First-principles data

## crystal of germanium grown at 900 °C with gallium impurities at a density of 10^16 cm⁻³
VASP (PBEsol) results
log10 of the holes per cm³: 18.78

## SnS doped to 10^19 cm⁻³ with lithium, grown at 700 °C in 10^−2.5 bar of hydrogen with the anion chemical potential a fraction 1 of the way from the anion-poor to the anion-rich limit, and subsequently annealed at 275 °C
VASP (PBEsol with hybrid band edges) results
remark: hydrogen from H2 or its compound with the anion, whichever gives it the lower chemical potential
log10 of the holes per cm³: 19.89
acceptor level: 0.00139 eV
log10 of the solubility per cm³: 20.39
supersaturation: -0.409 eV

## beryllium-doped BP with a dopant concentration of 10^19.05 cm⁻³, grown at 1100 °C and anion share 1
VASP (PBEsol with hybrid band edges) results
log10 of the holes per cm³: 18.82
acceptor level: 0.0792 eV
log10 of the solubility per cm³: 18.29
supersaturation: 0.404 eV

## 4H polytype of SiC containing 10^18.34 Al dopant atoms/cm³ after growth at 2100 °C with anion share 1
VASP (PBEsol with hybrid band edges) results
log10 of the holes per cm³: 16.11
acceptor level: 0.354 eV
log10 of the solubility per cm³: 20.24
supersaturation: -1.45 eV